At the r2SCAN+rVV10 level, a NbCl4(20-1) slab (space group C2/m, monoclinic) (3 Cl termination above Cl, from the bulk band edges) shows an ionization energy of 6.71 eV. According to HSE06 hybrid DFT, the (10-10) surface of LiBeSb (space group P63mc) (ending in half a plane of Li over BeSb, from the bulk band edges) has an ionization energy of 3.15 eV. According to HSE06 hybrid DFT, the (001) surface of Zr2Pt2GaBi (space group I-42d) (ending in Zr2GaBi over 2 Pt, from the bulk band edges) has an ionization energy of 4.38 eV. According to r2SCAN+U, an AlVSbO6(110) slab (space group P42nm, tetragonal) (3 O termination above Al2V2Sb2O6, from the bulk band edges) has an ionization energy of 7.23 eV. According to HSE06 hybrid DFT, the (100) surface of Zn2Si2SbAs3 (space group C2) (ending in half a plane of SbAs over ZnSi, from the bulk band edges) has an ionization energy of 5.42 eV. At the HSE06 hybrid DFT level, the (010) surface of Cu2V2O7 (space group Fdd2) (ending in O over CuO, from the bulk band edges) shows an ionization energy of 7.97 eV. According to HSE06 hybrid DFT, the (001) surface of YCuOSe (space group P4/nmm) (ending in half a plane of Cu over Se, from the bulk band edges) has an ionization energy of 5.67 eV. According to r2SCAN meta-GGA, a CaCuO2(111) slab (space group Cmmm, orthorhombic) (O termination above CaCu, O and CaCu, from the bulk band edges) has an ionization energy of 4.69 eV. According to HSE06 hybrid DFT, an Ag2AlBO4(123) slab (space group I-4, tetragonal) (O termination above Ag (out of AgO) and Ag, from the bulk band edges) has an ionization energy of 5.91 eV. According to HSE06 hybrid DFT, a double perovskite Sr2CrTaO6(100) slab (CrTaO4 termination above Sr2O2, from the bulk band edges) has an ionization energy of 5.94 eV. According to r2SCAN meta-GGA, a HfGeO4(101) slab (space group I41/a, tetragonal) (O termination above Ge, from the bulk band edges) has an ionization energy of 8.26 eV. At the HSE06 hybrid DFT level, a CoCl2·H2O(010) slab (space group Pna21, orthorhombic) (H termination above O, from the bulk band edges) shows an ionization energy of 7.33 eV. At the r2SCAN+rVV10 level, a K2S3(010) slab (space group Cmc21, orthorhombic) (S termination above 2 S, from the bulk band edges) shows an ionization energy of 4.84 eV. According to HSE06 hybrid DFT, the (100) surface of C5H8O5Zn (space group P21/c) (ending in H over H, from the bulk band edges) has an ionization energy of 7.12 eV. At the r2SCAN meta-GGA level, an AgAlGe2O6(110) slab (space group C2/c, monoclinic) (O termination above Ag, from the bulk band edges) shows an ionization energy of 8.04 eV. According to HSE06 hybrid DFT, a SrGeO3(110) slab (space group Pm-3m, cubic) (a half-occupied layer of O termination above SrGeO, from the bulk band edges) has an ionization energy of 8.13 eV.